{"formula": "1T-GeS2", "sg": "P-3m1", "xc": "r²SCAN+rVV10", "bulk modulus B [GPa]": 42, "measured": "GeS2 (amorphous): bulk modulus = 13.5 GPa"}
{"formula": "Ti₄CO₅", "sg": "C2/m", "xc": "PBEsol", "volume per atom [Å3/atom]": 11}
{"formula": "ScSi", "sg": "Pnma", "xc": "r²SCAN, from the Fermi surface", "⟨ħω_p⟩ [eV]": 3.71}
{"formula": "Zr2CS MAX phase", "sg": "P63/mmc", "xc": "PBEsol", "bulk modulus B [GPa]": 182, "measured": "bulk modulus = 186 GPa (MAX phase)"}
{"formula": "BaGa₂Se₄", "sg": "Cccm", "xc": "r²SCAN+rVV10", "formation energy from the elements [eV atom⁻¹]": -1.3}
{"formula": "NaCd₂InTe₄", "sg": "I4̄2m", "xc": "Boltzmann equation in r²SCAN", "proportion of κ_L due to wave-like phonon tunnelling at 300 K (Boltzmann equation, r2SCAN) [%]": 5.20, "κ_L anisotropy (max/min) at 300 K from the r²SCAN phonon BTE": 1.07, "lowest directional κ_L at 300 K (r2SCAN, phonon BTE) [W/mK]": 1.38, "mean phonon Γ/ω at 300 K (r2SCAN BTE) [%]": 2.39, "Tr(κ_L)/3 (r2SCAN, T = 300 K) [W/mK]": 1.44}
{"formula": "ThAuSi (101̄2)", "sg": "P6̄m2", "xc": "r²SCAN", "surface energy [J/m^2]": 1.6}
{"formula": "AgSnSe2", "sg": "I41/amd", "case": "spin-orbit: if heavy", "xc": "Eliashberg theory (on r²SCAN's linear response, with PBEsol's spin-orbit correction)", "T_c from the isotropic Eliashberg equations using r2SCAN with any SOC correction applied [K]": 2.0, "anisotropic Eliashberg T_c (r2SCAN, with any spin-orbit correction) [K]": 2.6, "λ_e-ph": 0.625, "logarithmically averaged phonon energy ħω_log [meV]": 10.0, "linear specific heat coefficient γ_el (r2SCAN, incl. any SOC correction) [mJ/(mol K²)]": 5.47, "defect-free London length λ_L calculated with r2SCAN, including the spin-orbit correction if any [nm]": 55}